Calculated properties

Crystal & Space group & System & measured & Theory & Remark & m$_{h}$* (harmonic average over directions) [m₀] \\
\hline
BeSc$_{2}$SiN$_{4}$ & I$\bar{4}$2m & - & - & LDA & - & 1.793 \\
wurtzite ZnTe & - & - & ZnTe (zincblende, F-43m): hole mass = 0.6 m_e & GLLB-SC & - & 0.263 \\
B5PAs3Sb & R3m & - & - & GFN1-xTB (tight binding) & - & 0.234 \\
hexagonal SrNiO$_{3}$ & P6$_{3}$/mmc & (11$\bar{2}$0) in-plane biaxial strain of +2.4% & - & r2SCAN & doubtful & 3.901 \\
BiAs7O12 & P1 & - & - & optPBE-vdW & doubtful & 2.396 \\
Na$_{3}$BrI$_{2}$ & Cc & P1 ordering, 56% unlike pairs & - & PBEsol & doubtful & 1.998 \\
RbCrSe2O8 & P-3 & - & - & r2SCAN & doubtful & 8.618 \\
C$_{2}$H$_{2}$BClF$_{3}$N & P$\bar{1}$ & P = 0.5 GPa & - & HSE06+D3(BJ) & doubtful & 5.052 \\
strontium scandium oxide Sr$_{2}$Sc$_{2}$O$_{5}$ & P4/mmm & -1% uniaxial strain parallel to [100] & - & r2SCAN & doubtful & 1.176 \\
InGa$_{7}$Se$_{5}$S$_{3}$ & P3m1 & P = 1.5 GPa & - & GLLB-SC & - & 0.381 \\
hafnium zirconium molybdenum oxide HfZrMo$_{4}$O$_{16}$ & C2 & P = 5 GPa & - & GLLB-SC & - & 2.129 \\
Cs$_{6}$RbKHg$_{4}$P$_{4}$ & Cm & - & - & mBEEF & - & 1.544 \\
C$_{4}$H$_{8}$N$_{3}$O$_{4}$As & P1 & - & - & rVV10 & doubtful & 4.959 \\
C$_{2}$N$_{2}$S$_{3}$ & Pnma & P = 8 GPa & - & rev-vdW-DF2 & - & 1.762 \\
sodium manganese bismuth oxide Na$_{3}$Mn$_{2}$BiO$_{6}$ & C2 & under biaxial strain of +2.25% in the (001) plane, other dimensions fixed & - & PBEsol & doubtful & 1.745 \\
barium copper bismuth sulfide BaCuBiS$_{3}$ & P2$_{1}$/m & +0.75% uniaxial strain parallel to [010] & - & r2SCAN & doubtful & 1.673 \\